Simulation summary

Calculations on Mn2CoSi (I4/mmm) with r2SCAN yield a shortest Co–Si distance of 2.40 angstrom, a shortest Mn–Co distance of 2.44 angstrom and a nearest-neighbour spacing d(Mn–Mn) of 2.48 angstrom.

With r2SCAN+rVV10, we obtain for Na2CdUTe4 (P2/m) a shortest Cd–Te distance of 3.02 angstrom, a shortest U–Te distance of 3.06 angstrom and a shortest Na–Te distance of 3.15 angstrom.

With r2SCAN, we obtain for LiLaOSe (P4/nmm) a shortest La–O distance of 2.38 angstrom and a shortest Li–Se distance of 2.56 angstrom.

Calculations on Sc3Ir2PdSn3 (P-62m) with r2SCAN yield a shortest Pd–Sn distance of 2.73 angstrom, a shortest Ir–Sn distance of 2.76 angstrom and a shortest Sc–Ir distance of 2.88 angstrom.